* Hg5Se2Te3 (Cm): PET-OMAD-S (machine-learned potential) lowest zone-center optical phonon frequency (negative if imaginary) 16.96 1/cm
* TiSiC2 (R3m): MACE-MPA-0 (machine-learned potential) lowest zone-center optical phonon frequency (negative if imaginary) 137.2 1/cm
* WMoSe4, 2D slab: GFN1-xTB (tight binding) lowest zone-center optical phonon frequency (negative if imaginary) 88.44 1/cm
* YHfFe2Co2 (Imm2): MACE-MPA-0 (machine-learned potential) lowest zone-center optical phonon frequency (negative if imaginary) 102.6 1/cm